DFT results

Formula & Symmetry & Case & Theory & Remark & Result & lab value \\
\hline
monoclinic sodium copper trifluoride(001) surface & P2$_1$/c & outermost layer Na, subsurface F, from the bulk band edges & r2SCAN meta-GGA & - & E$_{vac}$ − E$_{CBM}$ 4.09 eV & - \\
trigonal Sc$_9$Mg$_3$O$_2$(10-10) surface & P-3m1 & outermost layer ScMg, subsurface 2 Sc & r2SCAN meta-GGA & - & vacuum work function 3.52 eV & - \\
alpha-quartz silica & - & C$_{O}$–F$_{i}$ pair & PBE0 & C_O–F_i can rearrange into a lower defect & ε(+/0) − E$_v$ 2.76 eV; ε(0/-) − E$_v$ 5.98 eV & - \\
tetragonal Pu$_2$Pt$_2$In(110) surface & P4/mbm & outermost layer half a layer of In, subsurface Pu & r2SCAN meta-GGA & - & tensile surface stress τ averaged over in-plane directions 0.6 N/m & - \\
cubic CoBe$_5$(100) surface & F-43m & outermost layer half a layer of Be, subsurface 2 Be & r2SCAN meta-GGA & - & vacuum work function 4.89 eV & - \\
3R-niobium diselenide & - & isolated Ir impurity & r2SCAN+rVV10 & it replaces Nb; with a chemical potential of -2.66 eV for the replaced atom & solution energy relative to the elemental solute -1.04 eV & - \\
orthorhombic Rb$_2$Pt$_3$S$_4$(001) surface & Fmmm & outermost layer Rb, subsurface 2 S & r2SCAN+rVV10 & - & surface energy γ 0.19 J/m² & - \\
hexagonal magnesium cyanamide & P6$_3$/mmc & Mg$_{i}$ defect, in the growth regime where the defect forms most readily & r2SCAN with HSE06 band edges & - & midgap formation energy 3.83 eV & - \\
CoNi7Si8 & P-1 & (001) surface, ending in Ni4Si4 over CoNi3Si4 & r2SCAN meta-GGA & - & vacuum work function 4.79 eV & - \\
ceria (CeO2) & Fm-3m & interstitial Zn & HSE06 hybrid DFT & further charges may be stable & emission bandwidth at 300 K for hole capture by a center of charge +1 0.53 eV & - \\
orthorhombic vanadium pentoxide(100) surface & Pnma & outermost layer O, subsurface VO$_2$, from the bulk band edges & r2SCAN+rVV10 & - & E$_{vac}$ − E$_{CBM}$ 5.97 eV & V2O5 (Pmmn): electron affinity 6.46 eV \\
orthorhombic Zr$_4$CuO$_2$(130) surface & Cmcm & outermost layer Cu, subsurface Zr & r2SCAN meta-GGA & - & vacuum work function 3.37 eV & - \\